Simulation summary

Li$_{15}$Si$_4$ (I-43d, no. 220), neutral vacant silicon site (Va$_{Si}$), supercell size: 38 atoms
functional: PBEsol
avg. 1NN radial relaxation around the defect (+ outward, − inward): 0.108 Å
maximum displacement of a host atom from its unrelaxed position: 0.199 Å

MnZn (Pm-3m), (110) surface, 10.4 Å film
functional: PBE
mean density of states in a window of roughly ±0.2 eV centred on E$_F$: 0.757 states/eV per atom
spin polarization ratio near the Fermi energy: -58.37 %
largest on-site spin moment: 3.346 μB